triclinic C13H12F3N5 [P-1, triclinic]; r²SCAN+rVV10 shifted to the HSE06 gap; refractive index n (λ → ∞) 1.78; ion-clamped dielectric constant 3.16; n at 589 nm 1.86; zero-frequency electronic birefringence Δn(0) 0.556; refractive-index anisotropy at 589 nm 0.706; direct-transition absorption onset at α = 1 × 10⁴ cm⁻¹ 3.53 eV
monoclinic LaMgMnO6Sn [Pc, monoclinic]; r²SCAN+U shifted to the HSE06 gap; refractive index n (λ → ∞) 2.04; ion-clamped dielectric constant 4.17; n at 589 nm 2.10; zero-frequency electronic birefringence Δn(0) 0.133; refractive-index anisotropy at 589 nm 0.157; Abbe coefficient 26
monoclinic Ca2Cl8MnTl [P2/m, monoclinic]; r²SCAN+U+rVV10 shifted to the HSE06 gap; refractive index n (λ → ∞) 2.11; ion-clamped dielectric constant 4.46; n at 589 nm 1.91; zero-frequency electronic birefringence Δn(0) 0.611; refractive-index anisotropy at 589 nm 0.505; direct-transition absorption onset at α = 1 × 10⁴ cm⁻¹ 1.00 eV
orthorhombic Br2CeKTe [Cmcm, orthorhombic]; r²SCAN+rVV10 shifted to the HSE06 gap; refractive index n (λ → ∞) 2.01; ion-clamped dielectric constant 4.05; n at 589 nm 2.12; zero-frequency electronic birefringence Δn(0) 0.179; refractive-index anisotropy at 589 nm 0.255; direct-transition absorption onset at α = 1 × 10⁴ cm⁻¹ 2.89 eV
triclinic Cl6MnPdTl [P1, triclinic]; r²SCAN+U+rVV10 shifted to the HSE06 gap; refractive index n (λ → ∞) 2.11; ion-clamped dielectric constant 4.47; n at 589 nm 1.87; zero-frequency electronic birefringence Δn(0) 0.434; refractive-index anisotropy at 589 nm 0.315; direct-transition absorption onset at α = 1 × 10⁴ cm⁻¹ 1.67 eV
trigonal AgAt2Li [P3m1, trigonal]; r²SCAN+rVV10 shifted to the HSE06 gap; refractive index n (λ → ∞) 2.12; ion-clamped dielectric constant 4.51; n at 589 nm 2.28; zero-frequency electronic birefringence Δn(0) 0.005; refractive-index anisotropy at 589 nm 0.048; direct-transition absorption onset at α = 1 × 10⁴ cm⁻¹ 2.32 eV
Hg3ZrSe2Br6 [P21/c]; r²SCAN+rVV10 shifted to the HSE06 gap; refractive index n (λ → ∞) 2.35; ion-clamped dielectric constant 5.52; n at 589 nm 2.51; zero-frequency electronic birefringence Δn(0) 0.112; refractive-index anisotropy at 589 nm 0.136; Abbe coefficient 10
Ba2Fe2O5 [C2/c]; r²SCAN+U shifted to the HSE06 gap; refractive index n (λ → ∞) 1.97; ion-clamped dielectric constant 3.89; n at 589 nm 2.03; zero-frequency electronic birefringence Δn(0) 0.096; refractive-index anisotropy at 589 nm 0.106; Abbe coefficient 23
Ba3LaIrO6 [R-3c]; r²SCAN shifted to the HSE06 gap; refractive index n (λ → ∞) 2.14; ion-clamped dielectric constant 4.58; n at 589 nm 2.21; zero-frequency electronic birefringence Δn(0) 0.109; refractive-index anisotropy at 589 nm 0.127; Abbe coefficient 19
monoclinic Bi3LaMn8O20 [Pm, monoclinic]; r²SCAN+U shifted to the HSE06 gap; refractive index n (λ → ∞) 2.45; ion-clamped dielectric constant 6.01; n at 589 nm 2.62; zero-frequency electronic birefringence Δn(0) 0.157; refractive-index anisotropy at 589 nm 0.185; direct-transition absorption onset at α = 1 × 10⁴ cm⁻¹ 2.61 eV
orthorhombic AlMgS4Sc [Imma, orthorhombic]; r²SCAN shifted to the HSE06 gap; refractive index n (λ → ∞) 2.36; ion-clamped dielectric constant 5.56; n at 589 nm 2.51; zero-frequency electronic birefringence Δn(0) 0.030; refractive-index anisotropy at 589 nm 0.024; direct-transition absorption onset at α = 1 × 10⁴ cm⁻¹ 2.84 eV
monoclinic CrI4Mn [C2/m, monoclinic]; r²SCAN+U+rVV10 shifted to the HSE06 gap; refractive index n (λ → ∞) 2.20; ion-clamped dielectric constant 4.82; n at 589 nm 2.30; zero-frequency electronic birefringence Δn(0) 0.106; refractive-index anisotropy at 589 nm 0.355; direct-transition absorption onset at α = 1 × 10⁴ cm⁻¹ 1.83 eV
Rb3MoO3F3 [R3]; r²SCAN shifted to the HSE06 gap; refractive index n (λ → ∞) 1.65; ion-clamped dielectric constant 2.74; n at 589 nm 1.68; zero-frequency electronic birefringence Δn(0) 0.126; refractive-index anisotropy at 589 nm 0.142; Abbe coefficient 36 [observed: Rb3MoO3F3 (phase not stated): refractive index 1.583 (at 589 nm)]
orthorhombic Bi2Li8Po [Immm, orthorhombic]; r²SCAN shifted to the HSE06 gap; refractive index n (λ → ∞) 2.97; ion-clamped dielectric constant 8.82; n at 589 nm 3.48; zero-frequency electronic birefringence Δn(0) 0.111; refractive-index anisotropy at 589 nm 0.052; direct-transition absorption onset at α = 1 × 10⁴ cm⁻¹ 1.51 eV
orthorhombic F11YZr2 [Ibam, orthorhombic]; r²SCAN shifted to the HSE06 gap; refractive index n (λ → ∞) 1.50; ion-clamped dielectric constant 2.26; n at 589 nm 1.51; zero-frequency electronic birefringence Δn(0) 0.021; refractive-index anisotropy at 589 nm 0.022; Abbe coefficient 79
cubic AgAsBa2 [Fm-3m, cubic]; r²SCAN+rVV10 shifted to the HSE06 gap; refractive index n (λ → ∞) 4.50; ion-clamped dielectric constant 20.2; n at 589 nm 2.80; direct-transition absorption onset at α = 1 × 10⁴ cm⁻¹ 0.83 eV; calculated absorption onset relative to the band gap 0.34 eV; direct-transition absorption onset at α = 10 × 10⁴ cm⁻¹ 0.87 eV